{"compound": "Ir1 P1 Te1(010) slab", "space_group": "No. 31", "system": "slab thickness = 19.6 Å", "method": "PBEsol", "surface formation energy [J/m^2]": 1.43}
{"compound": "As1 Cs2 Tl1(010) slab", "space_group": "No. 38", "system": "slab thickness = 11.2 Å", "method": "r2SCAN", "surface formation energy [J/m^2]": 0.26}
{"compound": "O1 Ti2 Zn1(001) slab", "space_group": "No. 63", "system": "slab thickness = 6.2 Å", "method": "MACE-MPA-0 (machine-learned potential)", "surface formation energy [J/m^2]": 1.29}
{"compound": "KCaBrI2", "space_group": "P21/m", "system": "(010) surface, 4.6 Å film", "method": "PBEsol", "surface formation energy [J/m^2]": 0.15}
{"compound": "orthorhombic GdVO₃(001) slab", "system": "slab thickness = 7.9 Å", "method": "PBEsol", "remark": "not the ground state", "surface formation energy [J/m^2]": 1.44}
{"compound": "Co7 V3(100) slab", "space_group": "No. 12", "system": "slab thickness = 18.6 Å", "method": "MACE-MPA-0 (machine-learned potential)", "surface formation energy [J/m^2]": 2.66}
{"compound": "PtPd5Ag4", "space_group": "P4/mmm", "system": "(110) surface, 5.9 Å film", "method": "EAM (force field)", "surface formation energy [J/m^2]": 1.39}
{"compound": "As2 Nb5 Si1(100) slab", "space_group": "No. 140", "system": "slab thickness = 10.0 Å", "method": "PET-MAD-S 1.6 (machine-learned potential)", "surface formation energy [J/m^2]": 1.88}